* NpOSe in P4/nmm: r2SCAN meta-GGA solar absorptance at zero transmittance 66 %, daylight transmittance of a 10 nm film 44 %, ⟨ε2^inter⟩ (800–2500 nm) 8.2
* L21 Ru₂NbAl: r2SCAN meta-GGA solar absorptance at zero transmittance 46 %, daylight transmittance of a 10 nm film 13 %, ⟨ε2^inter⟩ (800–2500 nm) 11